[r2SCAN+D3(BJ)] 4H-NbSe2, Hf dopant on a Nb site (site 3 of 3), 1 in 12: lattice constant a = 3.476 Å, cell length c = 25.37 Å, average distance from the impurity site to the 6 nearest atoms = 2.659 Å, relative change in volume per atom = 1.075 %
[optB88-vdW] CaTaGe in P4/nmm, neutral C interstitial, 24-atom cell: near-Fermi-level density of states (DOS, window half-width ≈ 0.4 eV) = 0.300 states/eV per atom